Simulation summary

With GGA-PBEsol, we obtain for the band of the symmetric Ge-Si stretch of Si bonded to two Cl and two Ge (mixed with the symmetric Si-Cl stretch of Cl bonded to Si; motion of the slab's own bonds; one mode per cell) at the reacting site after the step SiCl2(g) → SiCl2* (at the two atoms of one dimer (bare Ge and bare Ge)) on H/Si(001)-(2×1) (fully covered apart from the reacting sites) (cell area 2.4 nm²) (remark: the product may have lower forms; less sure, as it couples to atoms that were held) a harmonic vibrational frequency of 291 1/cm.
With r2SCAN+rVV10, we obtain for the band of the Mo-O stretch of OH bonded to Mo (mixed with the motion of the slab's own bonds; one mode per cell) at the reacting site after the step O-MoCl4* + H2O → O-MoCl3(OH)* + HCl (earlier: MoCl5 binds at O-H and loses Cl as HCl) on hydroxylated (101) face of α-cristobalite SiO2 with 4.9 OH nm⁻² present as single silanols (cell area 1.6 nm²) (remark: such values missed their lab check in r2SCAN+rVV10; the product may have lower forms; less sure, as it couples to atoms that were held) a harmonic vibrational frequency of 726 1/cm.
Calculations on the band of the Si-N stretch of NH2 bonded to Si (mixed with the bend of NH bonded to two Si; motion of the slab's own bonds; one mode per cell) at the reacting site after the step N-H* + SiMe2(NMe2)2 → N-SiMe2(NMe2)* + HNMe2 on (0001) surface of β-Si3N4 bearing 6.0 NH2 and 6.0 NH per square nanometer (cell area 1.5 nm²) with rev-vdW-DF2 (remark: such values missed their lab check in r2SCAN+rVV10; the product may have lower forms) yield a harmonic vibrational frequency of 837 1/cm.